MoF5 adsorbate on the Si termination of hexagonal MoSi2(10-11)
functional: RPBE//rev-vdW-DF2
remark: the same calculation in rev-vdW-DF2 missed its lab check on binding energies; the surface itself rearranges
harmonic ΔG_ads at 200 °C, 10 Pa: 0.57 eV
harmonic ΔG_ads at 300 °C, 10 Pa: 0.87 eV
harmonic ΔG_ads at 400 °C, 10 Pa: 1.17 eV

Ru(dmpd)2 adsorbed on Ru(10-11), dmpd: 2,4-dimethylpentadienyl
functional: rev-vdW-DF2
remark: this method missed its lab check on binding energies
harmonic ΔG_ads at 200 °C, 10 Pa: -0.05 eV
harmonic ΔG_ads at 300 °C, 10 Pa: 0.23 eV
harmonic ΔG_ads at 400 °C, 10 Pa: 0.50 eV

AlCl adsorbed on the Mo(111) surface
functional: rev-vdW-DF2
remark: this method missed its lab check on binding energies; some starts fell apart, so it may be short-lived
harmonic ΔG_ads at 200 °C, 10 Pa: -2.32 eV
harmonic ΔG_ads at 300 °C, 10 Pa: -2.08 eV
harmonic ΔG_ads at 400 °C, 10 Pa: -1.84 eV